Simulation summary

AgIn5Te8 [P-42m, #111], antimony atom occupying a tellurium lattice site (Sb_Te) (next to 1 Ag and 2 In), 1 in 16 / r2SCAN / lattice parameter a 6.247 Å / c-axis lattice parameter 12.85 Å / mean distance between the dopant and its 3 nearest neighbours 2.783 Å / change in average atomic volume -0.521 %
NiSeO3 (nickel selenite) [Pnma, #62], neutral nickel vacancy (V_Ni), 40-atom cell / PBEsol (remark: not the ground state) / total spin moment per cell 12 Bohr magnetons / maximum local spin moment 1.535 Bohr magnetons